First-principles data

optB88-vdW//r2SCAN+rVV10 run on clean TiN(100), Mo(CO)6 adsorbed on a full inhibitor layer of diethyl sulfide (bound by Et2S → C2H5S* + C2H5*; 2.2 per nm²), less one molecule per cell,, 1.78 nm² of surface per supercell (remark: not checked against measurements; the inhibitors move aside, over an unknown barrier) finished: adsorption energy for molecular (undissociated) adsorption, negative if favourable = -1.05 eV
transition-state theory on optB88-vdW//r2SCAN+rVV10 run on wurtzite-type CoO(0001) surface with a bridging OH coverage of 5.7 nm⁻² (model of the native oxide of Co), bis(tert-butylimido)bis(dimethylamido)molybdenum adsorbed, 1.40 nm² of surface per supercell (remark: not checked against measurements; this method nearly closes the oxide's gap) finished: activation energy of non-dissociative desorption at 250 °C (Arrhenius) = 1.70 eV, lg(k_des/s⁻¹), molecular desorption, T = 150 °C = 2.9, lg(k_des/s⁻¹), molecular desorption, T = 250 °C = 6.8, lg(k_des/s⁻¹), molecular desorption, T = 350 °C = 9.4, lg(k_des/s⁻¹), molecular desorption, T = 450 °C = 11.3
rev-vdW-DF2//r2SCAN+rVV10 run on pristine C54-TiSi2(001), reaction Hf(MeCp)2Me2 → Hf(MeCp)2Me* + Me* (Hf(MeCp)2Me2 = dimethylbis(methylcyclopentadienyl)hafnium), 1.57 nm² of surface per supercell (remark: r2SCAN+rVV10 missed its lab check on barriers; includes a rearrangement of the surface; its electronic state is in doubt; the saddle may be that of another motion; the slab has a lower form) finished: reaction barrier from the adsorbed state = 0.36 eV
transition-state theory on HSE06-D3(BJ)//r2SCAN+rVV10 run on amorphous MoO3 with an OH density of 4.1 nm⁻², as a model of native Mo oxide, (1-ethyl-1,4-cyclohexadiene)(ethylbenzene)ruthenium adsorbed, 1.46 nm² slab cell, gas phase at 10 Pa (remark: not checked against measurements; one patch of a glass that a learned potential made) finished: common logarithm of the fraction of sites occupied by the intact molecule at equilibrium at 250 °C, disregarding reactions = 0.0
transition-state theory on HSE06-D3(BJ)//r2SCAN+rVV10 run on amorphous Si3N4 with 4.3×10¹⁴ cm⁻² NH2 and 4.3×10¹⁴ cm⁻² NH, reaction APTES → SiC9H23NO3* (in which the surface's N-Si bond parts; APTES = (3-aminopropyl)triethoxysilane), 1.16 nm² slab cell, gas phase at 10 Pa (remark: r2SCAN+rVV10 missed its lab check on sticking probabilities; its edge-sharing tetrahedra may be unusually reactive; one patch of a glass that a learned potential made; other bonds change too; the slab has a lower form) finished: log10(k_rev/s⁻¹) at 250 °C = -2.3
optB88-vdW//r2SCAN+rVV10 run on (0001) surface of cobalt with all fcc hollow sites occupied by hydrogen atoms, reaction Ru(tmm)(CO)3 → Ru(tmm)(CO)2* + CO* (Ru(tmm)(CO)3 = tricarbonyl(trimethylenemethane)ruthenium), 0.84 nm² of surface per supercell (remark: not checked against measurements) finished: energy change from isolated reactants to adsorbed products, surface annealed = 0.41 eV
transition-state theory on optB88-vdW//r2SCAN+rVV10 run on bare Cu(111), triethylaluminium adsorbed on a full inhibitor layer of aniline (bound by aniline → C6H6N* + ½ H2; 5.4 per nm²), 1.48 nm² cell, gas at 10 Pa (remark: not checked against measurements; with estimated vibrations) finished: common logarithm of the fraction of sites occupied by the intact molecule at equilibrium at 250 °C, disregarding reactions = -7.5
transition-state theory on rev-vdW-DF2//r2SCAN+rVV10 run on clean CoSi2(111) surface with Si-Co-Si trilayer termination, MoCl5 adsorbed on a full inhibitor layer of aniline (bound by aniline → C6H6N* + H*; 3.6 per nm²), 1.10 nm² of surface per supercell (remark: not checked against measurements; the adsorbed precursor is ionized, so this holds only at about one per cell; with estimated vibrations) finished: activation energy of non-dissociative desorption at 400 °C (Arrhenius) = 0.83 eV, lg(k_des/s⁻¹), molecular desorption, T = 250 °C = 8.8, lg(k_des/s⁻¹), molecular desorption, T = 400 °C = 10.6, lg(k_des/s⁻¹), molecular desorption, T = 550 °C = 11.7
transition-state theory on r2SCAN+rVV10 run on bare amorphous HfO2, reaction [C4H9S]* + Hf(NMe2)4 → NMe2* + [C4H9S]Hf(NMe2)3 (Hf(NMe2)4 = tetrakis(dimethylamido)hafnium) at a full inhibitor layer of butanethiol (bound by BuSH → C4H9S* + H*; 0.8 per nm²), 1.19 nm² cell, gas at 10 Pa (remark: not checked against measurements; no saddle was found; one patch of a glass that a learned potential made; the products lie above the transition state; with estimated vibrations) finished: log10 of the reactive sticking coefficient at 250 °C = -1.9
rev-vdW-DF2//r2SCAN+rVV10 run on amorphous Ta2O5 with 4.7 OH per nm², carrying the product of Ru(PhEt)(Et-chd) → RuC8H12* + C8H10* (and then C8H10 leaves to the gas), H2 adsorbed, 1.27 nm² of surface per supercell (remark: not checked against measurements; includes a rearrangement of the surface; one patch of a glass that a learned potential made; the precursor's own reaction is doubtful; the slab has a lower form) finished: adsorption energy for molecular (undissociated) adsorption, negative if favourable = -0.20 eV
optB88-vdW//r2SCAN+rVV10 run on bare W(110) surface, reaction Hf(NO3)4 → HfN4O12* (with its ring open) at a full inhibitor layer of butanethiol (bound by BuSH → C4H9S* + ½ H2; 6.1 per nm²), less one molecule per cell,, 1.48 nm² of surface per supercell (remark: not checked against measurements; other bonds change too; the inhibitors move aside, over an unknown barrier; the reference layer relaxed to a lower form) finished: reaction energy with the products still adsorbed, referenced to the separated reactants = -10.47 eV
transition-state theory on rev-vdW-DF2//r2SCAN+rVV10 run on bare Ru(0001), reaction [C4H10O3Si]H* + RuO4 → [C4H10O3Si]ORuO2(OH)* at a full inhibitor layer of butyltrihydroxysilane (bound by Si(nBu)(OH)3 → SiC4H11O3* + ½ H2; 5.1 per nm²), 1.57 nm² cell, gas at 10 Pa (remark: not checked against measurements; the adsorbed precursor is ionized, so this holds only at about one per cell; with estimated vibrations) finished: base-10 logarithm of the unimolecular rate constant from the adsorbed state in s⁻¹ at 250 °C = -1.8
r2SCAN+rVV10 run on hydroxylated rutile SnO2(110), with 4.7 terminal OH and 4.7 bridging OH per nm², tricarbonyl(trimethylenemethane)ruthenium adsorbed on a full inhibitor layer of (dimethylamino)trimethylsilane (bound by SiMe3(NMe2) + H* → SiC3H9* + C2H7N; 2.3 per nm²), less one molecule per cell,, 1.29 nm² of surface per supercell (remark: not checked against measurements; sensitive to the slab's thickness) finished: adsorption energy for molecular (undissociated) adsorption, negative if favourable = -0.71 eV
transition-state theory on HSE06-D3(BJ)//r2SCAN+rVV10 run on amorphous Si2N2O surface model with NH2, OH and NH groups at respective areal densities of 1.7, 3.4 and 3.4 nm⁻², reaction O-H* + Ru(dmbd)(CO)3 → O-Ru(CO)3(dmbd·H)* (Ru(dmbd)(CO)3 = tricarbonyl(2,3-dimethylbutadiene)ruthenium), 1.18 nm² slab cell, gas phase at 10 Pa (remark: r2SCAN+rVV10 missed its lab check on sticking probabilities; its edge-sharing tetrahedra may be unusually reactive; one patch of a glass that a learned potential made; the slab has a lower form; with estimated vibrations) finished: base-10 logarithm of the unimolecular rate constant from the adsorbed state in s⁻¹ at 250 °C = -6.7
transition-state theory on ωB97M-V//r2SCAN+rVV10 run on non-crystalline SiO2 with 4.1 surface OH groups per square nanometer, reaction O-H* + Mo(MeCp)(CO)2(NO) → O-Mo(CO)2(NO)* + MeCpH (Mo(MeCp)(CO)2(NO) = dicarbonyl(methylcyclopentadienyl)(nitrosyl)molybdenum) at a full inhibitor layer of bis(dimethylamino)dimethylsilane (bound by SiMe2(NMe2)2 + H* → SiC4H12N* + C2H7N; 2.1 per nm²), 1.45 nm² slab cell, gas phase at 10 Pa (remark: not checked against measurements; from a constrained structure, not a true saddle; one patch of a glass that a learned potential made; the slab has a lower form; with estimated vibrations) finished: Arrhenius activation energy of the reaction from the adsorbed state at 250 °C = 1.77 eV, base-10 logarithm of the unimolecular rate constant from the adsorbed state in s⁻¹ at 250 °C = -4.2, log10(k_rev/s⁻¹) at 250 °C = 3.6, log10 of the reactive sticking coefficient at 250 °C = -15.0
transition-state theory on rev-vdW-DF2//r2SCAN+rVV10 run on (2×1) oxygen-covered Mo(110) surface (½ ML in threefold sites), (cyclopentadienyl)tris(dimethylamido)hafnium adsorbed, 1.12 nm² of surface per supercell (remark: not checked against measurements; crowded by its periodic images) finished: activation energy of non-dissociative desorption at 250 °C (Arrhenius) = 1.29 eV, lg(k_des/s⁻¹), molecular desorption, T = 150 °C = 7.6, lg(k_des/s⁻¹), molecular desorption, T = 250 °C = 10.5, lg(k_des/s⁻¹), molecular desorption, T = 350 °C = 12.5